Simulation summary

Formula  Symmetry  System  Functional  Remark  Result
Y₃NiAlS₇  No. 173  temperature: 300 K  r²SCAN  -  force from third-order IFCs as % of that from second-order IFCs at classical thermal displacements 18; percent 4-phonon contribution to τ⁻¹ of heat-carrying phonons 4; percentage contribution of tunneling to thermal conductivity 13
ZrGeTe4  Cmc21  at 300 K  r2SCAN+rVV10  -  κ_lat 3.7 W/m·K; isotopically pure lattice thermal conductivity 3.8 W/m·K; κL at 100 nm grain size 2.3 W/m·K; lattice heat diffusivity 2.8 mm²/s; volumetric heat capacity at constant volume 1.34 MJ/(m³ K); Cv-weighted anharmonic phonon linewidth as % of frequency 1.4
La2O2Te  P63/mmc  -  r²SCAN  without LO-TO splitting  maximum zone-center phonon frequency (no LO-TO splitting) 523 1/cm
PtSiSb  Pbca  at 600 K  r²SCAN  -  κL,a 9.4 W/m·K; κ_lat (b axis) 7.1 W/m·K; κL along c 5.5 W/m·K